## Pb4As3 [R-3m]
optB86b-vdW results
magnetic moment: 0.00 μB/atom

## CoAsS [P2_13, cubic]
DD-r²SCANH with spin-orbit coupling results
calculated band gap: 1.40 eV
experiment: CoAsS (cobaltite, Pca21): band gap 0.5 eV

## Al2ZnO4 [R-3, rhombohedral]
r²SCAN0, of the electrons alone, at long wavelengths results
refractive index: 1.622
birefringence: 0.021
experiment: Al2ZnO4 (Fd-3m): refractive index 1.78 (single crystal, at 589 nm, 298 K)

## AlAgGeO4 [R3c, rhombohedral]
DFT (r2SCAN) results
electronic permittivity: 2.39
lowest optical vibration at Γ: 32 cm⁻¹
highest vibration at Γ, with the longitudinal shift: 1005 cm⁻¹
mean frequency of the polar vibrations: 190 cm⁻¹